rev-vdW-DF2 predicts that the band of the symmetric N-H stretch of NH2 bonded to Hf (one mode per cell) at the reacting site after the step O-HfCl3* + NH3 → O-HfCl2(NH2)* + HCl (earlier: HfCl4 binds at O-H and loses Cl as HCl) on (101)-oriented alpha-cristobalite SiO$_2$ with 4.9 Q3 Si-OH surface sites per nm² (simulation cell of 1.6 nm²) (remark: such values missed their lab check in r2SCAN+rVV10; the product may have lower forms) has a harmonic frequency of 3375 cm^-1.